B1 Mg1 O4 Sc1 (Pmc2_1, #26); r²SCAN; V/N: 10.2 Å^3/atom